First-principles data

Task: estimate the harmonic transition-state theory on RPBE//rev-vdW-DF2 result for the reaction IrCp(CO)2* → IrCp(CO)* + CO* on Ir(111) precovered with 1.9 (Cp) per nm² (supercell area of 1.61 nm²) (remark: an adsorbate's ring lies on the surface, and has nearly left its metal; the layer has a lower arrangement that the search missed; may be too fast, as any rise to the separated fragments isn't counted).
Answer: log10 of the forward rate constant in s⁻¹ (200 °C) 13.0, log10 of the forward rate constant in s⁻¹ (300 °C) 13.1 and log10 of the forward rate constant in s⁻¹ (400 °C) 13.1